{"compound": "a-SiOC (9 at.% C, H-free, Si42C10O64 supercell)", "system": "reaction Si-C + HCl → Si-Cl + H-C of one molecule with one Si-C bond, one site selected for low TS energy, d(Si–C) = 1.88 Å, attacked Si with 2 O and 2 C neighbors, leaving C with 4 Si, ∠Si–C–Si = 87°, 109°, 139° from the attacked bond", "method": "r2SCAN+rVV10", "remark": "barely checked against measurements; the glass is a bond-switching model; probably about 0.2 eV too low, to judge by coupled cluster on molecules", "relative TS energy ΔE_TS (w.r.t. the gas-phase reactant and guest-free glass) [eV]": 1.36, "energy barrier relative to the most stable pre-reaction complex at the bond [eV]": 1.80}
{"compound": "amorphous GeS2", "system": "reaction S-S + NH3 → S-NH2 + H-S of one molecule with one S-S bond, at one 2.05 Å bond picked for a low transition state and for a low product, with the attacked S bonded to 1 S and 1 Ge, and the leaving S to 1 S and 1 Ge at an angle of 104° to the bond", "method": "rev-vdW-DF2 on r2SCAN+rVV10 geometries", "remark": "barely checked against measurements; a learned potential made the glass; other bonds change too; probably about 0.2 eV too low, to judge by coupled cluster on molecules", "relative TS energy ΔE_TS (w.r.t. the gas-phase reactant and guest-free glass) [eV]": 0.51}
{"compound": "BPSG (Si28B6P4O75 model, Si:B:P = 14:3:2)", "system": "reaction B-O + CH3OH → B-OCH3 + H-O of one molecule with one B-O bond, minimum encountered when sampling such bonds", "method": "PBE0-D3(BJ) on r2SCAN+rVV10 geometries", "remark": "barely checked against measurements; the glass is a bond-switching model; probably about 0.2 eV too low, to judge by coupled cluster on molecules", "relative TS energy ΔE_TS (w.r.t. the gas-phase reactant and guest-free glass) [eV]": 0.40}